Calculations on a Ge substitutional on Sb (site 2 of 2) in ordered In0.2Al0.8P0.6Sb0.4 in Cm (1 in 6) with HSE06 hybrid DFT yield a computed largest gap near EF of 1.068 eV and a computed E_gap (HOMO-LUMO) of 0.000 eV.

Calculations on a vanadium substitutional on Ti in Ti2Zr3Sb3 in P63/mcm (1 in 8) with r2SCAN+rVV10 yield a D(E) averaged from about 0.4 eV below to about 0.4 eV above EF of 0.836 states/eV per atom.

Calculations on CuPtCo in P4mm with r2SCAN+rVV10 (remark: doubtful: it includes the strain energy of another functional's geometry) yield a ΔEf of -0.06 eV atom⁻¹.

With PET-OMat-S (machine-learned potential), we obtain for AgPt6Zr in P4/mmm a Hill shear modulus of 71.94 GPa, a VRH-averaged elastic modulus E of 192.9 GPa, a C11 of 264.3 GPa, a C12 of 163.3 GPa, a C13 of 174.2 GPa and a C33 of 268.1 GPa.

With r2SCAN+D3(BJ), we obtain for HgPF6Br in P1 a ΔEf of -2.28 eV atom⁻¹.

Calculations on SnInMn in P4/mbm with MACE-MPA-0 (machine-learned potential) yield a C44 of 32.02 GPa, a highest phonon frequency at q = 0 for the cell used in the calculation of 169.7 1/cm, a Poisson's ratio (Hill) of 0.235, a polycrystalline longitudinal elastic wave velocity vl of 3.364 km/s, a polycrystalline shear wave velocity of 1.979 km/s and a θD from elastic constants of 238.6 K.

With r2SCAN meta-GGA, we obtain for a neutral Zn self-interstitial in ZnHgMgS3 in P3m1 (48-atom cell, from the pure elements) an E_f of 1.23 eV.

Calculations on VZrHf5Sb2 in Amm2 with WC (remark: doubtful: it includes the strain energy of another functional's geometry) yield an excess enthalpy over a mechanical mixture of P-62m Zr6VSb2 and P-62m Hf6VSb2 of 11.82 meV/atom.